HSE06 run on Sb2Te2S (R-3m) finished: calculated band gap = 0.5 eV
rev-vdW-DF2 run on Ba2RhCu (P63/mmc) finished: calculated band gap = 0.0 eV
HSE06 run on Cd3Nb6O11 (P-3m1) finished: calculated band gap = 1.2 eV
r2SCAN+rVV10 run on monoclinic yttrium scandium sulfide (Y₃ScS₆) (No. 11) finished: calculated band gap = 1.3 eV
r²SCAN run on tetragonal thallium copper manganese sulfide (TlCuMnS₂) (No. 119) finished: calculated band gap = 1.4 eV
r²SCAN run on Cu2In2Se3S (C2) finished: calculated band gap = 0.1 eV; vs measured: CuInS0.5Se1.5 (alloy, I-42d): band gap = 1.0 eV (film, spray pyrolysis)
HSE06 run on monoclinic ZnBeSi₂N₄ (No. 4) finished: calculated band gap = 5.9 eV
HSE06 run on tetragonal Cu₆ZnFe₂Sn₃S₁₂ (No. 82) finished: calculated band gap = 1.4 eV
HSE06 run on monoclinic lithium cadmium indium selenide (LiCdInSe₃) (No. 8) finished: calculated band gap = 2.0 eV
HSE06 run on NaAlSnS4 (I-4) finished: calculated band gap = 3.9 eV
G0W0@HSE06 with spin-orbit coupling run on Zn3BeO4 (I-42m), start: HSE06 finished: calculated band gap = 4.5 eV
HSE06 run on rhombohedral ordered Ba₀.₈Sr₀.₂O (No. 166) finished: calculated band gap = 3.5 eV
HSE06 run on Zn3SeS2 (Cc) finished: calculated band gap = 3.0 eV
r²SCAN run on orthorhombic scandium gallium sulfide (Sc₃GaS) (No. 63) finished: calculated band gap = 0.0 eV
r2SCAN+rVV10 run on monoclinic Ag₂CuAsS₄ (No. 7) finished: calculated band gap = 0.6 eV
HSE06 run on cubic pyrochlore Ca₂Ta₂O₇ finished: calculated band gap = 3.9 eV